First-principles data

Calculations on a neutral Se-site vacancy (VSe) (site 3 of 3) in Hf2Se3Te (P3m1, no. 156) (24-atom cell, chemical potentials of the pure elements) with SevenNet-l3i5 (machine-learned potential) (remark: doubtful: it includes the strain energy of another functional's geometry) yield a formation energy of 3.22 eV.

With r²SCAN, we obtain for Sn incorporated on the Bi sublattice (SnBi) in CaMg2Bi2 (P-3m1, no. 164) (1/12 substitution) an energy of substitution of 1.10 eV.

Calculations on Ti4PdPt3Sn2Si2 (Cmm2) with AM05 yield a conduction-band effective mass of 0.78 m_e.

With GGA-PBE, we obtain for an InAl2N3(11-20) slab (P3m1, no. 156) (t_film = 8.1 Å) an ionization potential (IP) of 5.14 eV.

With Stillinger-Weber (force field), we obtain for Zn5S3SeTe (Imm2) (remark: without LO-TO splitting) a highest phonon wavenumber at q = 0 (without LO–TO splitting) of 452 cm^-1.

With GGA-PBE, we obtain for MoP2 (C2/m, no. 12) (remark: doubtful: it includes the strain energy of another functional's geometry) a formation enthalpy of -0.51 eV/atom.

With GFN1-xTB (tight binding), we obtain for SnSi9C2 (Cm, no. 8) an electronic DOS in a window of about ±0.4 eV centered on the Fermi energy of 0.144 states/eV per atom.

With GGA-PBE, we obtain for Fe2Co3Al (P4/mmm) an average volume per atom of 11.6 Å³/atom.

Calculations on zinc-blende SnGe with GGA-PBE yield a unit-cell parameter a of 6.215 Å, a density ρ of 5.295 g/cc, an average nearest-neighbor distance of 2.691 Å and a minimum interatomic distance excluding H atoms of 2.691 Å.

With GGA-PBE, we obtain for a neutral Sn-on-Ge antisite (next to 1 Si and 3 Sn) in SnSi2Ge3 (P3m1) (24-atom cell) an electronic DOS in a window of about ±0.4 eV centered on the Fermi energy of 0.110 states/eV per atom.

With r²SCAN, we obtain for Cd substituting for Mg in SrMg2Sb2 (P-3m1) (1 in 12) an energy of substitution of 0.68 eV.

With PET-MAD-S 1.6 (machine-learned potential), we obtain for Ti2Nb2CN3 (I4/mmm) a speed of sound (shear waves, polycrystal) of 4.462 km/s and a Debye temperature (elastic) of 678.9 K.